First-principles data

Formula, Case, Method, Remark, Result
clean TiN (100) facet, "reaction Ru(EtCp)2 → C14H17Ru* + H* (by C-H scission, on the surface's metal atoms; Ru(EtCp)2 = bis(ethylcyclopentadienyl)ruthenium) at a full inhibitor layer of diethyl disulfide (bound by Et2S2 → 2 C2H5S*; 2.8 per nm²), less one molecule per cell,, supercell area 1.78 nm², p_gas = 10 Pa", transition-state theory on r2SCAN+rVV10, not checked against measurements; with estimated vibrations, Arrhenius activation energy of the reaction from the adsorbed state (250 °C) 1.94 eV; log10 of the prefactor of the reaction from the adsorbed state in s⁻¹ (250 °C) 13.5; log10 of the rate constant of the reaction from the adsorbed state in s⁻¹ (250 °C) -5.2; log10 of the reaction probability per collision (250 °C) -16.9
amorphous HfO2 with 6.7 OH per nm², "reaction C4H11O3Si* + H* → C4H10 + H2O3Si* at a full inhibitor layer of butyltrihydroxysilane (bound by Si(nBu)(OH)3 + OH* → SiC4H11O3* + H2O; 4.2 per nm²), 1.19 nm² cell", transition-state theory on ωB97M-V//r2SCAN+rVV10, r2SCAN+rVV10 missed its lab check on layers' densities and losses; a higher saddle may lie on the way; one patch of a glass that a learned potential made; other bonds change too; with estimated vibrations, log10 of the rate constant of the forward reaction in s⁻¹ (250 °C) -17.4
amorphous SiO2 with 4.1 OH per nm², "bis(ethylcyclopentadienyl)ruthenium adsorbed on a full inhibitor layer of (tert-butyl)(dimethylamino)dimethylsilane (bound by SiMe2(tBu)(NMe2) + H* → SiC6H15* + C2H7N; 2.1 per nm²), 1.45 nm² cell, gas at 10 Pa", transition-state theory on HSE06-D3(BJ)//r2SCAN+rVV10, not checked against measurements; one patch of a glass that a learned potential made; the slab has a lower form; with estimated vibrations, "log10 of the equilibrium fractional coverage by the intact molecule, ignoring reactions (250 °C) -6.6"